Calculated properties

B3LYP-D4/C-PCM with no outer waters run on monoanion [SnCl(OH)₂]⁻ in water solution, trigonal pyramidal, spin multiplicity 1 finished: bond length from Sn to Cl = 2.632 Å, shortest bond length from Sn to hydroxide = 2.101 Å, longest bond length from Sn to hydroxide = 2.112 Å